[r²SCAN] BaF7Nb in #11: Pugh's ductility index (B/G) = 1.93, longitudinal sound velocity v_L = 4.07 km/s, speed of sound (transverse waves) = 2.26 km/s, mean sound speed = 2.51 km/s, Debye temperature (Θ_D) = 307 K, lower limit of lattice thermal conductivity = 0.80 W/(m K)
[r²SCAN] TbGa6 in P4/nbm: unscreened Drude plasma energy = 4.54 eV, lowest unscreened intraband plasma energy over electric-field directions = 2.80 eV, lowest volume plasmon energy E_p = 14.15 eV, Q_LSP (−ε′/ε″) at 633 nm = 0.01, solar-weighted absorptance of an optically thick sample = 35 %, T_lum (film thickness 10 nm) = 12 %